AsCuGa2Te2 [I-4m2] / r²SCAN+rVV10 and r²SCAN / orientationally averaged clamped-ion permittivity 12.34
CuZnGaSe3 [Cm] / HSE06 + spin-orbit coupling / intrinsic thermopower at 600 K with a scattering rate proportional to the density of states -965 μV K⁻¹ / intrinsic thermopower at 900 K with a scattering rate proportional to the density of states -639 μV K⁻¹
ZrP2Se6 [R3] / r²SCAN+rVV10 and r²SCAN / effective e_33 along the optimum direction 0.09 C/m² / longitudinal d_max 2.9 pC/N / highest piezoelectric d constant for shear deformation 5.8 pC/N / unsigned hydrostatic piezo coefficient d_h 0.3 pC/N / piezoelectric voltage constant g_33 maximized over crystal orientation 26.9 mV m/N / largest squared thickness coupling factor 0.2 %
Bi2In4S9 [P-3c1] / r2SCAN / F_vib(50 K) 31 meV/atom / F_vib(100 K) 26 meV/atom / F_vib(200 K) 5 meV/atom / F_vib(298 K) -26 meV/atom / F_vib(600 K) -165 meV/atom / F_vib(1000 K) -409 meV/atom